Calculated properties

- Lu3Co2Zn (P4/mmm): PBEsol+DMFT max. long-lived d moment (PM state) 0.304 Bohr magnetons, maximum instantaneous local moment of a d shell 1.457 Bohr magnetons, quasiparticle mass renormalisation 1.556
- Pb₂Hf₂ZrO₈ (C2/m, monoclinic), pressure: 20 GPa: DFT (PBEsol) (remark: doubtful) m_e* 1.08 m_e
- Ti₄InGa (C2/m, monoclinic): DFT (r2SCAN) formation enthalpy -0.29 eV atom⁻¹
- Ba₂IrN₆ (Fm3̄m, cubic): hybrid DFT (HSE06) calculated band gap 0.00 eV
- RbLa₂TlSe₄ (P6̄m2, hexagonal): DFT (PBEsol) hole conductivity effective mass (directional harmonic mean) 0.942 m_e
- CaBePH (P3m1): SevenNet-0 (machine-learned potential) (remark: without LO-TO splitting) highest optical phonon frequency at Γ 1368 1/cm
- MoCo₂Ni (P4/mmm, tetragonal): DFT (PBEsol) mean Fermi velocity ⟨v_F⟩ 2.152 10⁵ m/s, shear modulus (VRH average) 134.0 GPa, Young's modulus (Voigt–Reuss–Hill average) 346.5 GPa, C11 406.9 GPa, C12 210.7 GPa, C13 217.4 GPa
- LiMnPO₅ (P1̄, triclinic): GW (G0W0@HSE06) calculated band gap 3.28 eV